First-principles data

Calculations on CH3CCH_ads on molybdenum (111) with optB88-vdW//rev-vdW-DF2 (remark: the same calculation in rev-vdW-DF2 missed its lab check on binding energies) yield a harmonic free energy of adsorption at 10 Pa (200 °C) of -1.68 eV, a harmonic free energy of adsorption at 10 Pa (300 °C) of -1.41 eV and a harmonic free energy of adsorption at 10 Pa (400 °C) of -1.14 eV.

Calculations on the gas-phase dissociation Ru(CO)(CNMe) → Ru(CNMe) + CO (CNMe: methyl isocyanide) with r2SCAN-D4//ωB97X-D3(BJ) (remark: not checked against measurements; a ground state's spin is unsure) yield a bond dissociation energy at 0 K of 2.30 eV.

Calculations on the gas-phase dissociative electron attachment e⁻ + SiH2F → SiHF⁻ + H with PBE0-D3(BJ)//ωB97X-D3(BJ) (remark: not checked against measurements) yield a thermochemical threshold energy at 0 K of 1.68 eV.

With LDA on r2SCAN+rVV10 geometries, we obtain for a substrate-free HfO2 film with a thickness of 8 cation layers, cut parallel to the (011) plane of the polar Pca21 crystal (polar c axis, F⁻ adsorption on the positive face and F-for-O substitution on the negative face, 1 of each per 37 Å² surface cell) (remark: not checked against measurements; rough, as the bare film leaves this phase) an energy change from the bare film (per pair of charges put on the faces, taking up HF and giving off H2O, negative if favorable) of -2.208 eV.

With r2SCAN, we obtain for off-center H on the Al site in AlRh (Pm-3m, no. 221) (remark: not checked against measurements) a formation energy relative to that of H's most stable site (extreme Rh-rich limit, where a native defect costs no energy) of 0.00 eV, a formation energy relative to that of H's most stable site (extreme Al-rich limit, where a native defect costs no energy) of 1.55 eV and a formation energy relative to that of H's most stable site (chemical potentials midway between their two extremes) of 0.00 eV.

With PBE0-D3(BJ)/SMD//B3LYP-D4 with no outer waters, we obtain for ligand exchange between [B(OH)4]⁻ and C2H4O2 yielding [B(C2H3O2)(OH)3]⁻ and H2O in aqueous solution (ligand, in any protonation state: acetate) (remark: not checked against measurements, and ωB97M-V/SMD's mean absolute error on binding constants is 8.1 log units) a log10 of the equilibrium constant at 25 °C of 2.9.

Calculations on the gas-phase reaction Ti(NHtBu)(OMe)3 → Ti(NH2)(OMe)3 + Me2C=CH2 with transition-state theory on ωB97M(2)//PBE0-D3(BJ) (remark: not checked against measurements) yield a log10 of the high-pressure rate constant in s⁻¹ (200 °C) of -18.7, a log10 of the high-pressure rate constant in s⁻¹ (300 °C) of -13.0 and a log10 of the high-pressure rate constant in s⁻¹ (400 °C) of -9.1.

With HSE06 on r2SCAN geometries, we obtain for a Zn atom (neighbours O at 1.89, 1.90, 1.98 and 2.25 Å; nearest metal Ga at 2.70 Å; 4.62 Å from the defect) at an O vacancy (charge +1; the missing O was bonded to 1 In, 1 Ga and 1 Zn; nearest metals Ga at 1.5 Å, Zn at 2.0 Å, In at 2.4 Å, Zn at 3.0 Å and In at 3.6 Å) in amorphous InGaZnO4 of low density (5.24 g/cm³) (remark: a learned potential made the glass; this form is never the stable one in HSE06) a net s spin on the atom (in its PAW sphere) of 0.005 electrons, a net p spin on the atom (in its PAW sphere) of 0.004 electrons and a net d spin on the atom (in its PAW sphere) of 0.001 electrons.